Simulation summary

* Al<sub>4</sub>InGaP<sub>4</sub>As<sub>2</sub> in Cm: HSE06 calculated band gap 2.15 eV
* ZrTaNbReS<sub>8</sub> in Cm: rev-vdW-DF2 density of states within about 0.4 eV of the Fermi level 0.350 states/eV per atom
* In<sub>2</sub>Ge<sub>2</sub>S<sub>7</sub> in Fd-3m, under 2 GPa pressure: r²SCAN lattice constant a 12.08 Å, density 4.517 g/cm³, mean distance to the nearest neighbour 2.435 Å, shortest distance from In to its first shell of neighbours 2.615 Å, longest distance from In to its first shell of neighbours 2.925 Å, change in volume -2.219 %
* TiSnPtSe<sub>6</sub> in Cm: HSE06 calculated band gap 1.19 eV
* V<sub>7</sub>Ru in I4/mmm: LDA formation energy -0.17 eV per atom
* IrPd<sub>8</sub> in I4/mmm: PBEsol lowest optical phonon at the zone centre (negative if imaginary) 119.5 cm⁻¹
* Tl<sub>5</sub>AuO<sub>2</sub>Se in P4/mmm: r²SCAN density 8.490 g/cm³, mean distance to the nearest neighbour 2.537 Å, lattice constant a 5.273 Å, mean distance from the Tl site to its 2 nearest neighbours 2.670 Å
* CaIn2Te4 in I422, -1.5% biaxial strain in the (001) plane: r²SCAN electron effective mass 0.24 electron masses
* Ge6H22N2O6P2 in P21/c: r2SCAN+D3(BJ) density 2.279 g/cm³, mean distance to the nearest neighbour 1.346 Å, lattice constant a 6.113 Å, lattice constant b 8.766 Å, lattice constant c 17.54 Å, β of the conventional cell 93.26 °
* Fe<sub>2</sub>PdNi<sub>9</sub> in P4/mmm: MACE-MPA-0 (machine-learned potential) (remark: without LO-TO splitting) highest zone-center phonon 258 cm⁻¹
* BaLaTi2N5 in P4/mmm, +1.5% uniaxial strain along [001]: PBEsol reflectance at 589 nm 28.61 %, refractive index at 589 nm 2.933, extinction coefficient at 589 nm 0.982, refractive index at 193 nm 2.040, extinction coefficient at 193 nm 1.228
* Pd7Ge4 in Imm2: r²SCAN formation energy -0.45 eV per atom
* K<sub>2</sub>LiAg<sub>3</sub>V<sub>2</sub>O<sub>8</sub> in P-4, +2% equibiaxial strain in (001): PET-OMat-S+D3(BJ) (machine-learned potential) energy relative to the unstrained cell 2.121 meV/atom, mean in-plane stress, positive in tension 1.255 GPa
* Sc<sub>2</sub>FeVO<sub>6</sub> in R3, -2.4% equibiaxial strain in (0001): r²SCAN lattice constant a 5.071 Å, mean distance to the nearest neighbour 1.962 Å
* AuCu<sub>2</sub>Ag in I-4m2: PET-MAD-S 1.6 (machine-learned potential) elastic constant C44 47.86 GPa, Poisson's ratio (Hill average) 0.387
* PdAgSn in P4/nmm: LDA density of states within about 0.2 eV of the Fermi level 0.431 states/eV per atom